First-principles data

Crystal; Symmetry; Functional; Fractional change in magnetic moment per fractional change in volume; Bulk modulus [GPa]
V5Zn2 intermetallic; I4/mmm; DFT (r2SCAN); 2.01; 131
Ti5ZnGa4 intermetallic; P4/mmm; DFT (r2SCAN); 1.90; 123
FeCo2 intermetallic; P4/mmm; DFT (r2SCAN); 0.38; 200
Sc6Mg5Ga; Cmmm; DFT (r2SCAN); 3.32; 55.8
Cr2Rh3Cu intermetallic; P4/mmm; DFT (r2SCAN); 1.25; 195
Bi2MnRuO8 (bismuth manganese ruthenium oxide); Cmmm; r2SCAN+U; 0.65; 156
Ga2Al3O8 (gallium aluminum oxide); C2/m; DFT (r2SCAN); 0.11; 191
Sc6AgIn5 intermetallic; Cmmm; DFT (r2SCAN); 0.70; 73.1
Cu13CrGe3S16; P-43n; DFT (r2SCAN); 8.05; 83.8
Zr2Cu2In intermetallic; Cmmm; DFT (r2SCAN); 1.17; 110
GdIrSi3 (gadolinium iridium silicide); I4mm; DFT (r2SCAN); 0.00; 136
L21 Au2MnAl; -; DFT (r2SCAN); 0.40; 133
MnPd2Pt; P4/mmm; DFT (r2SCAN); 0.30; 180
LaAg2F8 (lanthanum silver fluoride); I422; DFT (r2SCAN); 0.02; 33.8
Hf3Mn2In3 intermetallic; P-62m; DFT (r2SCAN); 1.20; 92.9
Ti3TaNb intermetallic; C2/m; DFT (r2SCAN); 7.64; 129
Sc3ZrCu4; P4/mmm; DFT (r2SCAN); -0.08; 101
Y3MnGa12; P4/mmm; DFT (r2SCAN); 0.55; 71.1
Hf2Mn3Ge4 (hafnium manganese germanide); Fmmm; DFT (r2SCAN); 1.50; 139
Ba6Pd2Zn intermetallic; P-31m; DFT (r2SCAN); 0.54; 16.1
CaCu3Rh4O12 (calcium copper rhodium oxide); Im-3; DFT (r2SCAN); 7.25; 230
Sr2RhHfO6 (strontium rhodium hafnium oxide); C2/m; DFT (r2SCAN); 0.13; 177
Mn2Co2IrPdAl2; P-4m2; DFT (r2SCAN); 0.58; 180
YNi7O12 (yttrium nickel oxide); Im-3; r2SCAN+U; 1.45; 207